a-InGaZnO4, O atom (bonded to 1 In, 1 Ga and 1 Zn; 3.62 Å from the defect) at an O vacancy (charge +2; the missing O was bonded to 2 In and 1 Ga; nearest metals In at 2.3 Å, In at 2.5 Å, Ga at 3.0 Å, In at 3.2 Å and Ga at 3.4 Å) by r²SCAN (remark: such values missed their lab check; a learned potential made the glass) => ¹⁷O quadrupolar coupling constant C_Q -4.67 MHz, ηQ 0.68
amorphous In-Ga-Zn oxide (In:Ga:Zn = 3:1:2), O atom (bonded to 1 In, 1 Ga and 2 Zn at 1.85 to 2.25 Å), defect-free, quenched sample 3 by r²SCAN (remark: such values missed their lab check; a learned potential made the glass) => ¹⁷O quadrupolar coupling constant C_Q -2.77 MHz, ηQ 0.46